Q: What does transition-state theory with Eckart tunneling on r2SCAN-D4//ωB97X-D3(BJ) give for the gas-phase protolysis Ru(EtCp)2 + HCl → Ru(EtCp)Cl + EtCpH (EtCpH: 1-ethylcyclopentadiene) (remark: the same calculation in ωB97M-V missed its lab check on rates)?
A: The log10 k_HPL at 100 °C (k in cm³/molecule/s) is -30.9, the log10 k_HPL at 200 °C (k in cm³/molecule/s) is -26.1, the log10 k_HPL at 300 °C (k in cm³/molecule/s) is -23.8 and the log10 k_HPL at 400 °C (k in cm³/molecule/s) is -22.2.

Task: estimate the HSE06 result for Pt_Si in β-silicon nitride (charge -3, spin 1/2, about C1 symmetry, nucleus: N with 3 Si at 1.72 to 1.77 Å, 3.13 Å from the atom with the most spin).
Answer: isotropic ¹⁴N hfcc 7.29 MHz, ¹⁴N anisotropic hyperfine constant b (A∥ = a + 2b) 1.58 MHz, ¹⁴N NQCC -2.27 MHz, EFG asymmetry parameter η 0.20, Voronoi spin population of the atom 0.038 electrons and s-orbital spin population in the atom's PAW sphere 0.003 electrons

Q: What does r2SCAN+rVV10 on rescaled r2SCAN geometries give for one S atom captured by the Ti monovacancy in cubic titanium nitride (TiN) (Fm-3m) (nearest neighbors of S: 2 N) (remark: not checked against measurements; the small cell strains the interstitial, raising its energy)?
A: The interstitial S–vacancy binding energy without zero-point correction (positive = attractive) is 2.28 eV and the trapping energy of interstitial sulfur at the vacancy (positive if trapping is favourable, including r2SCAN zero-point energy) is 2.29 eV.

Task: estimate the harmonic transition-state theory on r2SCAN+rVV10//rev-vdW-DF2 result for the reaction Ru(hfac)* + H* → Ru* + Hhfac* on Ru(0001) (Hhfac: hexafluoroacetylacetone (enol), hfac: hexafluoroacetylacetonate) (remark: the same calculation in rev-vdW-DF2 missed its lab check on barriers; the saddle is only one stage's, and another may be higher; the barrier may be far too high, as the path may not begin at the reactant's lowest pose; DFT didn't follow the whole path).
Answer: common logarithm of the rate constant of the forward reaction in s⁻¹ per site, at 200 °C and unit coverages -7.6, common logarithm of the rate constant of the forward reaction in s⁻¹ per site, at 300 °C and unit coverages -3.8, common logarithm of the rate constant of the forward reaction in s⁻¹ per site, at 400 °C and unit coverages -1.2 and log10 of the reverse rate constant in s⁻¹ at 300 °C, per site at unit coverages 1.2

Q: What does RPBE at r2SCAN's lattice give for a nearest-neighbor F_O–Cu_Zn pair in wurtzite zinc oxide (P63mc) (charge state +1, Cs symmetry)?
A: The average distance between the defect F atom and 3 neighboring Zn atoms is 2.100 Å.

Q: What does rev-vdW-DF2 give for the reaction SiCl3N(C(CH3)(NCH3))(CH3)* → SiCl2N(C(CH3)(NCH3))(CH3)* + Cl* on Si-terminated CoSi2(111) (remark: this method missed its lab check; a lower, chelated state may have been missed; the saddle is mainly another motion than the bond's breaking)?
A: The reaction barrier measured from the adsorbed reactant is 0.80 eV.

Q: What does harmonic transition-state theory on r2SCAN+rVV10//rev-vdW-DF2 give for the loss of one I atom from adsorbed SiI3CH3 to the Cu(111) surface, leaving SiI2CH3* and I* (remark: the same calculation in rev-vdW-DF2 missed its lab check on barriers)?
A: The log10 of the forward rate constant in s⁻¹ at 200 °C is 12.8, the log10 of the forward rate constant in s⁻¹ at 300 °C is 12.9, the log10 of the forward rate constant in s⁻¹ at 400 °C is 12.9, the log10 of the reverse rate constant in s⁻¹ at 300 °C, per site at unit coverages is 5.8 and the log10 of the reactive sticking coefficient at 300 °C is 0.0.

Task: estimate the r2SCAN+rVV10 result for one N2 molecule in phosphorus-doped oxide (PSG) with 1 P per 8 Si (Si32P4O74 cell) (at the TS, bottleneck of one cell, ring = 9 Si + 9 O, d(bottleneck center–nearest atom) = 1.45 Å in the unperturbed host, guest–host d_min = 2.60 Å for N···O) (remark: the glass is a bond-switching model).
Answer: rigid-host harmonic ω_max of the guest 2500 1/cm, harmonic vibrational frequency of the guest's 2nd highest mode with the glass atoms frozen 270 1/cm, 3rd highest harmonic eigenfrequency of the guest with the glass immobilised 240 1/cm, 4th highest harmonic eigenfrequency of the guest with the glass immobilised 200 1/cm and 5th highest harmonic eigenfrequency of the guest with the glass immobilised 150 1/cm

Q: What does LAK on r2SCAN geometries give for an O atom (bonded to 3 Ga; 3.20 Å from the defect) at an O vacancy (charge 0; the missing O was bonded to 2 Ga and 2 Zn; nearest metals Zn at 1.6 Å, Ga at 1.6 Å, Zn at 2.2 Å, Ga at 2.3 Å and Ga at 3.2 Å) in amorphous Ga-Zn-O with Ga:Zn = 5:1 (remark: such values missed their lab check; a learned potential made the glass; the sign means little, as η is near 1)?
A: The ¹⁷O C_Q is -4.86 MHz.

Task: estimate the HSE06 result for Hf_i in monoclinic hafnium oxide (P21/c) (global-minimum configuration found for each charge state) (remark: a doubtful state; not checked against measurements).
Answer: hydrostatic strain-induced shift in formation energy for charge state q = +4 at ΔV/V = -1.5%, with EF at the valence band maximum 380 meV, hydrostatic strain-induced shift in formation energy for charge state q = +4 at ΔV/V = +1.5%, with EF at the valence band maximum -460 meV, change in defect formation energy at -2% biaxial strain in the (001) plane for charge state +4, with the Fermi level at the VBM 248 meV, change in defect formation energy at +2% biaxial strain in the (001) plane for charge state +4, with the Fermi level at the VBM -528 meV, formation energy relative to the unstrained crystal at -1% strain under [100] uniaxial stress, charge +4, Fermi energy at the valence band edge 15 meV and formation energy relative to the unstrained crystal at +1% strain under [100] uniaxial stress, charge +4, Fermi energy at the valence band edge -29 meV

Q: What does harmonic transition-state theory on RPBE//rev-vdW-DF2 give for dissociation of adsorbed SiFI2 into adsorbed SiFI and an adsorbed I atom on Si-terminated IrSi(011) (axes b < a < c) (remark: the saddle has no imaginary mode on a rigid slab)?
A: The log10 of the forward rate constant in s⁻¹ at 200 °C is 10.3, the log10 of the forward rate constant in s⁻¹ at 300 °C is 10.7, the log10 of the forward rate constant in s⁻¹ at 400 °C is 10.9 and the log10 of the reverse rate constant in s⁻¹ at 300 °C, per site at unit coverages is 4.2.

Task: estimate the optB88-vdW//rev-vdW-DF2 result for oxygen transfer to the surface (CO2* → CO* + O*) on tetragonal MoSi2(112) with Si termination and an initial O adatom density of 12.1 nm⁻² (in-plane cell area 1.24 nm²) (remark: the same calculation in rev-vdW-DF2 missed its lab check on clean surfaces' barriers; the surface itself rearranges; the layer rearranges into a higher form than its reference, and a lower one may exist; the layer has a lower arrangement that the search missed; the barrier may be too high, as the path starts above the reactants' lowest state; may include a further rebuilding of the surface).
Answer: ETS − E(separately adsorbed products) 1.17 eV

Q: What does r2SCAN with HSE06 band edges give for I_Ge in alpha-germanium (remark: this method missed its lab check)?
A: The lowest thermodynamically stable charge state is 0.00 e.

Task: estimate the transition-state theory on rev-vdW-DF2//r2SCAN+rVV10 result for the reaction O-[C4H12NSi]* + RuCp2 → O-Ru(C5H5)* + [C4H12NSi]C5H5 (RuCp2 = bis(cyclopentadienyl)ruthenium) at a full inhibitor layer of bis(dimethylamino)dimethylsilane (bound by SiMe2(NMe2)2 + H* → SiC4H12N* + C2H7N; 2.1 per nm²) on OH-terminated amorphous SiO2 (4.1 OH nm⁻²) (surface cell area 1.45 nm², p = 10 Pa) (remark: not checked against measurements; a higher saddle may lie on the way; from a constrained structure, not a true saddle; one patch of a glass that a learned potential made; the slab has a lower form; with estimated vibrations).
Answer: log10 of the forward rate constant from the adsorbed state (s⁻¹) at 250 °C -28.8

Task: estimate the r2SCAN+rVV10 result for the reaction SiHSiH3(g) + H* → SiH2(SiH3)* (insertion in a surface bond) at a surface Si atom on H-passivated Si(110) (A = 1.25 nm² per surface cell) (remark: not checked against measurements; no saddle was found).
Answer: ΔE‡ (from the start of the path) 0.00 eV

Task: estimate the r2SCAN+rVV10//rev-vdW-DF2 result for the reaction Ir(acac)3* → Ir(CH3C(O)CC(CH3)O)(acac)2* + H* on Ir(111) precovered with 5.0 O per nm² (1.61 nm² cell, acac: acetylacetonate) (remark: the same calculation in rev-vdW-DF2 missed its lab check on clean surfaces' barriers).
Answer: reaction barrier measured from the adsorbed reactant 0.54 eV and change in transition-state energy from the clean surface, with both energies relative to the gas 0.61 eV